1. amorphous InGaZnO4, O atom (bonded to 1 In, 1 Ga and 1 Zn; 3.03 Å from the defect) at an O vacancy holding two H (charge 0; as two H on metals; the missing O was bonded to 2 Ga and 1 Zn; nearest metals Ga at 1.7 Å, Ga at 1.9 Å, Zn at 2.0 Å, Zn at 3.8 Å and In at 3.9 Å): DFT (r2SCAN) (remark: such values missed their lab check; a learned potential made the glass) oxygen-17 quadrupolar coupling C_Q 4.66 MHz, electric-field-gradient (EFG) asymmetry η 0.63